Simulation summary

1. amorphous Al2O3 with 7.2 F per nm², C atom (bonded to O and Co; C-O 1.15 Å, C-Co 1.73 Å) of intact adsorbed CoCp(CO)2, coverage 0.90 per nm²: PBEsol ΔSCF on r2SCAN+rVV10 geometries (remark: its lab check passed, but had no case like this; one small patch, and a learned potential made the glass; the surface is metastable, as it has a lower form; a bond of the surface opens) C 1s core ionization energy (relative to the vacuum level of the surface with no adsorbate, calibrated using one experimental peak) 293.47 eV
2. α-cristobalite SiO2(101) with 4.9 single silanols per nm², C atom (in C4H12N2Si; bonded to 3 H and N; one of 3 alike) of the adsorbed product of the step O-SiH(NMe2)2* + H → O-SiH(NMe2)(NMeCH2)* + H2 (earlier: SiH(NMe2)3 binds at O-H and loses NMe2 as HNMe2), coverage 0.61 per nm²: r2SCAN ΔSCF on r2SCAN+rVV10 geometries (remark: its lab check passed, but had no case like this; the product may have lower forms) C 1s core ionization energy (relative to the vacuum level of the surface with no adsorbate, calibrated using one experimental peak) 291.25 eV
3. clean m-ZrO2(-111), C atom (bonded to 3 H and C; one of 2 alike) of intact adsorbed Ru(EtCp)2, surface concentration Γ = 0.75 nm⁻²: PBEsol ΔSCF on r2SCAN+rVV10 geometries (remark: its lab check passed, but had no case like this) C 1s core ionization energy (relative to the vacuum level of the surface with no adsorbate, calibrated using one experimental peak) 289.99 eV
4. Mo(110) surface with a 1/2 ML (2×1) oxygen overlayer in threefold sites, C atom (in C2F3O2; bonded to 3 F and C) of reacted CF3COOH (split into C2F3O2 (on Mo) and H (on Mo)), surface concentration Γ = 0.89 nm⁻²: PBEsol ΔSCF on r2SCAN+rVV10 geometries (remark: its lab check passed, but had no case like this; other products may be lower) C 1s XPS peak position on a Fermi-referenced binding-energy scale calibrated with one measured line 291.70 eV
5. pristine TiN(100), C atom (in C8H10O2Ru; bonded to 3 H and C; 3.3 Å above the adsorbate-free surface's top heavy atom) of the adsorbed product of the step Ru(dmbd)(CO)3 → Ru(dmbd)(CO)2* + CO* (dmbd = 2,3-dimethylbutadiene), surface concentration Γ = 0.86 nm⁻²: r2SCAN ΔSCF on r2SCAN+rVV10 geometries (remark: its lab check passed, but had no case like this; the product may have lower forms) C 1s XPS peak position on a Fermi-referenced binding-energy scale calibrated with one measured line 285.41 eV
6. surface-hydroxylated m-HfO2(-111) (2.3 OH_t and 2.3 OH_br per nm²), C atom (bonded to 2 O and C) of intact adsorbed acetic acid, surface concentration Γ = 0.76 nm⁻²: HSE06 ΔSCF on r2SCAN+rVV10 geometries (remark: its lab check passed, but had no case like this; at best metastable, as a reacted form is lower; less sure, as electrons probably drifted into a level that the hole pulls down) C 1s core ionization energy (relative to the vacuum level of the surface with no adsorbate, calibrated using one experimental peak) 294.66 eV
7. O-precovered Ru(0001) (0.25 ML, hcp sites, 2×2), C atom (in C14H17Ru; bonded to 3 C and Ru; one of 2 alike) of the adsorbed product of the step Ru(EtCp)2 → C14H17Ru* + H* (Ru(EtCp)2 dissociates at a C-H bond of an ethyl's CH3), surface concentration Γ = 0.99 nm⁻²: r2SCAN ΔSCF on r2SCAN+rVV10 geometries (remark: its lab check passed, but had no case like this; the product may have lower forms; the hole is probably overscreened in this small cell) C 1s XPS peak position on a Fermi-referenced binding-energy scale calibrated with one measured line 284.77 eV
8. pristine RuAl(110), C atom (in C11H22HfN3; bonded to H and 2 C, and to Ru of the surface; one of 2 alike) of reacted HfCp(NMe2)3 (split into C11H22HfN3 (on Al and Ru) and H (on Ru)), surface concentration Γ = 1.00 nm⁻²: PBEsol ΔSCF on r2SCAN+rVV10 geometries (remark: its lab check passed, but had no case like this; other products may be lower) C 1s XPS peak position on a Fermi-referenced binding-energy scale calibrated with one measured line 284.09 eV
9. bare NiAl(110), C atom (in a molecule with no bond to the surface; bonded to H, 2 C and Ru; one of 8 alike) of intact adsorbed Ru(EtCp)2, coverage 1.08 per nm²: PBEsol ΔSCF on r2SCAN+rVV10 geometries (remark: its lab check passed, but had no case like this; the hole is probably overscreened in this small cell) C 1s XPS peak position on a Fermi-referenced binding-energy scale calibrated with one measured line 284.32 eV
10. β-Si3N4(0001) surface with 6.0 NH2 and 6.0 NH groups per nm², C atom (in C9H17HfN2; bonded to 3 H and N; one of 4 alike) of the adsorbed product of the step N-H* + HfCp(NMe2)3 → N-Hf(C5H5)(NMe2)2* + HNMe2, surface concentration Γ = 0.67 nm⁻²: PBEsol ΔSCF on r2SCAN+rVV10 geometries (remark: its lab check passed, but had no case like this; the product may have lower forms) C 1s core ionization energy (relative to the vacuum level of the surface with no adsorbate, calibrated using one experimental peak) 289.75 eV
11. pristine GaN(10-10), C atom (in C5H7O2; bonded to 3 H and C; one of 2 alike) of reacted acetylacetone (enol) (split into C5H7O2 (on Ga) and H (on N)), surface concentration Γ = 1.01 nm⁻²: PBEsol ΔSCF on r2SCAN+rVV10 geometries (remark: its lab check passed, but had no case like this; other products may be lower) C 1s core ionization energy (relative to the vacuum level of the surface with no adsorbate, calibrated using one experimental peak) 289.97 eV
12. bare Ge(100) in the p(2×2) buckled-dimer reconstruction, C atom (bonded to H and 2 C) of intact adsorbed acetylacetone (enol), surface concentration Γ = 0.78 nm⁻²: HSE06 ΔSCF on r2SCAN+rVV10 geometries C 1s core ionization energy (relative to the vacuum level of the surface with no adsorbate, calibrated using one experimental peak) 288.50 eV
13. clean, distorted cubic TaN(100) surface, C atom (bonded to N and 2 C) of intact adsorbed aniline, surface concentration Γ = 0.65 nm⁻²: RPBE ΔSCF on r2SCAN+rVV10 geometries (remark: its lab check passed, but had no case like this; the thin slab distorts; the surface is metastable, as it has a lower form; the slab is probably too thin, so it may be 0.4 eV off) C 1s XPS peak position on a Fermi-referenced binding-energy scale calibrated with one measured line 285.56 eV
14. dimerized Si(100) (2×1) with a monolayer of H, one on each dimer atom, C atom (in C4H9O; bonded to 2 H and 2 C; one of 2 alike) of reacted butanal (turned into C4H9O (with H from the slab, on Si)), surface concentration Γ = 0.85 nm⁻²: PBEsol ΔSCF on r2SCAN+rVV10 geometries (remark: other products may be lower) C 1s core ionization energy (relative to the vacuum level of the surface with no adsorbate, calibrated using one experimental peak) 289.23 eV
15. bare Rh(111), C atom (in CH3; bonded to 3 H, and to 3 Rh of the surface; one of 2 alike) of reacted InMe3 (split into CH3In (on Rh) and 2 × CH3 (on Rh)), coverage 1.01 per nm²: RPBE ΔSCF on r2SCAN+rVV10 geometries (remark: its lab check passed, but had no case like this; other products may be lower) C 1s XPS peak position on a Fermi-referenced binding-energy scale calibrated with one measured line 284.16 eV
16. p(2×2)-O/Ir(111) (0.25 ML, fcc hollow), C atom (in C6H14NSi; bonded to H, N and 2 C; one of 2 alike) of reacted SiH3(NiPr2) (split into C6H14NSi (on Ir and O), 2 × H (on Ir) and OH (with O from the slab, with no bond to the surface)), surface concentration Γ = 0.98 nm⁻²: r2SCAN ΔSCF on r2SCAN+rVV10 geometries (remark: its lab check passed, but had no case like this; other products may be lower) C 1s XPS peak position on a Fermi-referenced binding-energy scale calibrated with one measured line 284.63 eV